rutile TiO2 [P42/mnm], interstitial H next to interstitial H, charge 0, spin 1, about C1 symmetry, nucleus: Ti with 6 O at 1.98 to 2.04 Å, with the most spin | HSE06 (remark: hardly checked against measurements for such a metal; the orbital term is left out, and may be large) | A$_{dip}$(⁴⁷Ti) (A∥ = A$_{iso}$ + 2A_dip) 6.83 MHz